Calculated properties

| Compound | Method | Remark | Segregation energy from its most stable site in bulk Ir (negative if bound) [eV] |
|---|---|---|---|
| intergranular diffusion of W in fcc Ir along the (321)[$\bar{1}$11] symmetric tilt CSL boundary (Σ7) | RPBE | the same calculation in r2SCAN missed its lab check | -0.01 |